Lu2 O3, (0001)-oriented slab, ~12 Å thick / LAK / electron affinity 2.55 eV